Computed values

2H-aluminum nitride, C_N-C_N complex, charge +3, spin 1/2, about Cs symmetry, nucleus: N with 5 Al at 1.87 to 2.19 Å, 4.34 Å from the atom with the most spin
functional: r2SCAN on HSE06 geometries
CQ(¹⁴N): 1.13 MHz
Voronoi spin population of the atom: 0.018 electrons

α-gallium nitride, point defect Re_Ga, charge +2, spin 1, about C3v symmetry, nucleus: N with 1 Re at 1.92 Å and 3 Ga at 2.02 to 2.04 Å, 1.92 Å from the atom with the most spin, mean of 3 alike
functional: r2SCAN on HSE06 geometries
CQ(¹⁴N): 0.34 MHz
Voronoi spin population of the atom: 0.090 electrons

h-boron nitride, H_i-Si_B complex, at the measured lattice, charge +1, spin 1/2, about Cs symmetry, nucleus: N with 2 B at 1.43 to 1.44 Å and 1 Si at 1.69 Å, 1.69 Å from the atom with the most spin, mean of 2 alike
functional: r2SCAN on HSE06 geometries
remark: this charge is never the stable one
CQ(¹⁴N): -1.37 MHz
Voronoi spin population of the atom: 0.053 electrons

β-Si3N4 in P63/m, C on Si's site next to Ti on Si's site, charge +1, spin 1/2, about C1 symmetry, nucleus: N with 3 Si at 1.73 Å, 2.8 Å from the atom with the most spin
functional: r2SCAN on HSE06 geometries
CQ(¹⁴N): -2.21 MHz
Voronoi spin population of the atom: 0.019 electrons